O vacancy with added H near the amorphous Al2O3/amorphous SiO2 interface, z = 1.7 Å into amorphous SiO2, with z = 0 at interface 1 by HSE06 (remark: one site in one model; not checked against measurements) → E_b (positive if bound) vs. interstitial H 4.3 Å into amorphous SiO2, E_F at mid-gap of amorphous Al2O3 1.60 eV, binding energy relative to interstitial H 4.3 Å into amorphous SiO2, bound positive, Fermi level at the amorphous Al2O3 conduction band edge -0.04 eV